## Si2CN4 [Aea2], Na on Si's site
r2SCAN meta-GGA results
distance from the Na atom to its nearest neighbour, N (charge -2): 2.25 Å
displacement of the Na atom from the lattice site (charge -2): 0.94 Å
distance from the Na atom to its nearest neighbour, N (charge -3): 2.23 Å
displacement of the Na atom from the lattice site (charge -3): 0.77 Å

## amorphous indium gallium zinc oxide with an atomic ratio of In:Ga:Zn = 1:2:1, 13 O atoms (those within 4 Å of the defect) at an O vacancy (charge 0; the missing O was bonded to 2 In, 1 Ga and 1 Zn; nearest metals Zn at 1.7 Å, In at 2.1 Å, In at 2.1 Å, Ga at 2.5 Å and In at 3.3 Å)
r2SCAN meta-GGA results
remark: not checked against measurements; a learned potential made the glass
mean initial-state O 1s binding-energy shift (relative to the same atoms without the defect): 0.00 eV

## α-cristobalite SiO2(101) at a single-silanol coverage of 4.9 groups/nm², etch step (*O)3Si(CH3) + HCl(g) → (*O)3SiCl + CH4(g) (HCl replacing CH3), simulation cell of 1.63 nm²
HSE06-D3(BJ)//r2SCAN+rVV10 results
remark: not checked against measurements
adsorption energy before reaction (negative if bound): -0.47 eV

## the reaction ScBr* + H* → Sc* + HBr* on Sc/Si-terminated ScSi(010) (axes c < a < b)
harmonic transition-state theory on optB88-vdW//rev-vdW-DF2 results
remark: the same calculation in rev-vdW-DF2 missed its lab check on barriers; the path's real top is probably higher; a lower minimum lies just before the saddle; only an estimate, as no saddle converged
log10 of the forward rate constant in s⁻¹ (200 °C, per site at unit coverages): -20.2
log10 of the forward rate constant in s⁻¹ (300 °C, per site at unit coverages): -14.1
log10 of the forward rate constant in s⁻¹ (400 °C, per site at unit coverages): -9.9